Computed values

| Compound | Space group | Case | Method | N(E) within ~0.2 eV of E_F [states/eV per atom] |
|---|---|---|---|---|
| Ni6 Ta1 V1 | Cmmm, #65 | +3% uniaxial strain along [100], other dimensions held | r2SCAN+SOC | 0.537 |